Computed values

| crystal | symmetry | theory | remark | formation energy [eV/atom] | expt. |
|---|---|---|---|---|---|
| Mo5 V4 | C2/m | SevenNet-l3i5 (machine-learned potential) | - | -0.09 | - |
| Ti3Cu4Si2 | P-62m | AM05 | doubtful: it includes the strain energy of another functional's geometry | -0.48 | - |
| SnO | Pca21 | SevenNet-0 (machine-learned potential) | doubtful: it includes the strain energy of another functional's geometry | -1.30 | SnO (tetragonal, P4/nmm): formation enthalpy = -280.71 kJ/mol (298 K) |
| As1 Co3 P2 Sc6 | C2 | DFT-PBEsol | - | -0.94 | - |